Q: What does RPBE//rev-vdW-DF2 give for the reaction Ru(Me-amd)* + O* → Ru(CH3NC(CH3)NCH2)* + OH* on Ru(10-11) (Me-amd: N,N'-dimethylacetamidinate)?
A: The activation barrier from the separately adsorbed reactants is 1.50 eV.

Task: estimate the optB88-vdW//rev-vdW-DF2 result for the reaction RhCp(CO)2* + O* → Rh(cyclo[CCHCHCHCH])(CO)2* + OH* on Rh(111) (remark: the same calculation in rev-vdW-DF2 missed its lab check).
Answer: activation barrier from the separately adsorbed reactants 1.12 eV